Calculated properties

Within r²SCAN, Ti3GeC (Cmcm) is found to have an ε″ (interband, 3 eV) of 14 and an ε″ (interband, 5 eV) of 12. Within r²SCAN, Sc3Ni7B2 (P63/mmc) is found to have an ε″ (interband, 0.5 eV) of 60, an ε″ (interband, 0.75 eV) of 61, an ε″ (interband, 1 eV) of 51, an ε″ (interband, 1.25 eV) of 40, an ε″ (interband, 1.5 eV) of 32 and an ε″ (interband, 2 eV) of 21. Within r²SCAN, ScHf2ZnN (P4/mmm) is found to have an ε″ (interband, 3 eV) of 19 and an ε″ (interband, 5 eV) of 5.5. Ba2Pd4AgGe3 (P-4m2) was studied in r²SCAN, where its ε″ (interband, 0.5 eV) equals 71, its ε″ (interband, 0.75 eV) equals 43, its ε″ (interband, 1 eV) equals 25, its ε″ (interband, 1.25 eV) equals 18, its ε″ (interband, 1.5 eV) equals 16 and its ε″ (interband, 2 eV) equals 11. Within r2SCAN+rVV10, Ba2MgIn2Sb4 (C2/m) is found to have an ε″ (interband, 3 eV) of 16 and an ε″ (interband, 5 eV) of 7.4. RuSn4 (I4/mmm) was studied in r²SCAN, where its ε″ (interband, 0.5 eV) equals 17, its ε″ (interband, 0.75 eV) equals 28, its ε″ (interband, 1 eV) equals 34, its ε″ (interband, 1.25 eV) equals 27, its ε″ (interband, 1.5 eV) equals 17 and its ε″ (interband, 2 eV) equals 19. Within r²SCAN, Ba2Ag2Zn (C2/m) is found to have an ε″ (interband, 3 eV) of 3.8 and an ε″ (interband, 5 eV) of 3.3. CaScGa2 (P4/mmm) was studied in r²SCAN, where its ε″ (interband, 3 eV) equals 13 and its ε″ (interband, 5 eV) equals 6.1. LiLaZn2Ge2 (P-3m1) was studied in r²SCAN, where its ε″ (interband, 0.5 eV) equals 21, its ε″ (interband, 0.75 eV) equals 21, its ε″ (interband, 1 eV) equals 18, its ε″ (interband, 1.25 eV) equals 19, its ε″ (interband, 1.5 eV) equals 26 and its ε″ (interband, 2 eV) equals 20. Within r²SCAN, Ca3Pd3Al8 (C2/m) is found to have an ε″ (interband, 3 eV) of 13 and an ε″ (interband, 5 eV) of 5.4. In5Ge (Cmmm) was studied in r²SCAN, where its ε″ (interband, 0.5 eV) equals 151, its ε″ (interband, 0.75 eV) equals 103, its ε″ (interband, 1 eV) equals 74, its ε″ (interband, 1.25 eV) equals 50, its ε″ (interband, 1.5 eV) equals 42 and its ε″ (interband, 2 eV) equals 19. Nb6MoNi (I4/mmm) was studied in r²SCAN, where its ε″ (interband, 3 eV) equals 18 and its ε″ (interband, 5 eV) equals 15. Sr2Ag3ZnAl4 (P-4m2) was studied in r²SCAN, where its ε″ (interband, 3 eV) equals 5.4 and its ε″ (interband, 5 eV) equals 3.9. YMg4Au5 (P4/mmm) was studied in r²SCAN, where its ε″ (interband, 0.5 eV) equals 96, its ε″ (interband, 0.75 eV) equals 36, its ε″ (interband, 1 eV) equals 23, its ε″ (interband, 1.25 eV) equals 22, its ε″ (interband, 1.5 eV) equals 20 and its ε″ (interband, 2 eV) equals 14. Within r²SCAN, Cr2IrC (R3m) is found to have an ε″ (interband, 0.5 eV) of 98, an ε″ (interband, 0.75 eV) of 58, an ε″ (interband, 1 eV) of 50, an ε″ (interband, 1.25 eV) of 48, an ε″ (interband, 1.5 eV) of 43 and an ε″ (interband, 2 eV) of 42. Within r²SCAN, Sc3AsP2 (P-3m1) is found to have an ε″ (interband, 3 eV) of 12 and an ε″ (interband, 5 eV) of 10. Within r²SCAN, TmAl (Pbcm) is found to have an ε″ (interband, 3 eV) of 12 and an ε″ (interband, 5 eV) of 7.8. ZrCo4Au (F-43m) was studied in r²SCAN, where its ε″ (interband, 0.5 eV) equals 75, its ε″ (interband, 0.75 eV) equals 63, its ε″ (interband, 1 eV) equals 54, its ε″ (interband, 1.25 eV) equals 35, its ε″ (interband, 1.5 eV) equals 31 and its ε″ (interband, 2 eV) equals 22. V2IrB2 (Pnnm) was studied in r²SCAN, where its ε″ (interband, 0.5 eV) equals 104, its ε″ (interband, 0.75 eV) equals 72, its ε″ (interband, 1 eV) equals 54, its ε″ (interband, 1.25 eV) equals 40, its ε″ (interband, 1.5 eV) equals 36 and its ε″ (interband, 2 eV) equals 22. Y5ScCu6 (Immm) was studied in r²SCAN, where its ε″ (interband, 3 eV) equals 6.4 and its ε″ (interband, 5 eV) equals 8.3. Within r²SCAN, YIn2 (Imma) is found to have an ε″ (interband, 0.5 eV) of 50, an ε″ (interband, 0.75 eV) of 37, an ε″ (interband, 1 eV) of 29, an ε″ (interband, 1.25 eV) of 22, an ε″ (interband, 1.5 eV) of 20 and an ε″ (interband, 2 eV) of 24. Within r²SCAN, VMnGa2 (P4/mmm) is found to have an ε″ (interband, 0.5 eV) of 54, an ε″ (interband, 0.75 eV) of 44, an ε″ (interband, 1 eV) of 40, an ε″ (interband, 1.25 eV) of 36, an ε″ (interband, 1.5 eV) of 28 and an ε″ (interband, 2 eV) of 20. Sr2Pd6In (C2/m) was studied in r²SCAN, where its ε″ (interband, 3 eV) equals 8.9 and its ε″ (interband, 5 eV) equals 5.3. LaNiIr2 (R-3m) was studied in r²SCAN, where its ε″ (interband, 3 eV) equals 15 and its ε″ (interband, 5 eV) equals 8.5.